Calculated properties

Formula, Symmetry, Theory, Remark, Result
trigonal YScNi₂Ga₂, P3̄m1, r2SCAN, -, electric field gradient (EFG) V_zz at nickel nuclei 5.20 ×10²¹ V/m²; EFG asymmetry parameter η at the Ni site 0.00; Ni NQCC (absolute value) 20.4 MHz; position of the highest-frequency peak in the nickel NQR spectrum 10.2 MHz; electric field gradient (EFG) V_zz at gallium nuclei 11.9 ×10²¹ V/m²; EFG asymmetry parameter η at the Ga site 0.00
monoclinic CuCo₃(PO₄)₄, Pm, r2SCAN+U, -, B_0 58 GPa
orthorhombic yttrium(III) telluride, Fddd, HSE06, -, "computed smallest direct band-gap energy E_g,dir 1.17 eV; computed band gap in the presence of spin-orbit coupling 0.85 eV; computed minimum direct band gap with spin-orbit coupling 0.85 eV"
Cu2ZnSnS4, Pmn21, r2SCAN, -, 3d orbital population per Cu atom (occupied states) 9.8; normalized first moment of the occupied Cu 3d projected density of states about the VBM -1.88 eV; 3d orbital population per Zn atom (occupied states) 10; normalized first moment of the occupied Zn 3d projected density of states about the VBM -7.43 eV; 5s orbital population per Sn atom (occupied states) 1.2; normalized first moment of the occupied Sn 5s projected density of states about the VBM -9.29 eV
trigonal RbScSnI₆, P312, r2SCAN+rVV10, -, basal-plane hole effective mass 4.8 m0; hole effective mass along the c axis 4.6 m0
NbMn4Al, F-43m, r2SCAN, "metallic, and in good metals electrons carry most of the heat", ratio of bulk to shear moduli (K/G) 1.38; longitudinal sound velocity 5.69 km/s; shear wave velocity 3.46 km/s; average sound velocity 3.82 km/s; Debye temperature θ_D 479 K; minimum lattice thermal conductivity 1.2 W m⁻¹ K⁻¹
monoclinic FrF₄, P2₁/c, r2SCAN, -, shortest F–F bond length 1.48 Å; nearest-neighbour bond length d(Fr–F) 2.99 Å
orthorhombic RbUSbO₆, Imma, r2SCAN, -, average net Bader charge per Rb atom 0.92 e; average net Bader charge per U atom 3.05 e; average net Bader charge per Sb atom 3.12 e; average net Bader charge per O atom -1.18 e
tetragonal SrCoNiSi₂, I4̄m2, r2SCAN, -, unscreened plasma frequency 4.24 eV; root mean square (RMS) electron velocity on the Fermi surface 5.28 ×10⁵ m/s; figure of merit ρ_0λ 15.1 ×10⁻¹⁶ Ω m²; lowest plasma frequency ω_p 3.49 eV; maximum Drude plasma frequency 4.57 eV; ρ × λ (best axis) 13.2 ×10⁻¹⁶ Ω m²
tetragonal SrAgSF, P4/nmm, r2SCAN, -, energy separation ΔE to the next valence band 0.00 eV
monoclinic La₂MgMoO₆, P2₁/c, r2SCAN+U shifted to the HSE06 gap, -, static refractive index n(0) 2.19; high-frequency dielectric constant ε_∞ 4.81; refractive index at 589 nm 2.25; long-wavelength Δn 0.034; birefringence at 589 nm 0.100; direct absorption edge (α = 1 μm⁻¹) 1.97 eV
monoclinic La₃Au₂Zn₄, C2/m, r2SCAN, -, L* 84; a* value -2; b* (CIELAB color) 11; C* value in CIELAB color space 11
orthorhombic Sn₃O₂F₂, Pnma, r2SCAN+rVV10, -, hole effective mass along the c axis 1.3 m0; hole mass along the a-axis 1.4 m0; hole effective mass along the b axis 3.9 m0
Ba4LaSe5, I4/mmm, r2SCAN+rVV10, -, atomic volume 34 Å³ per atom
trigonal Y₆Ge₃S₁₄, P3, r2SCAN, -, ratio of bulk to shear moduli (K/G) 2.26; longitudinal sound velocity 4.88 km/s; shear wave velocity 2.57 km/s; average sound velocity 2.88 km/s; Debye temperature θ_D 308 K; minimum lattice thermal conductivity 0.72 W m⁻¹ K⁻¹
trigonal Ca₆N₃I₂Cl, P3̄m1, r2SCAN, -, Cl NQCC (absolute value) 3.23 MHz; position of the highest-frequency peak in the chlorine NQR spectrum 1.62 MHz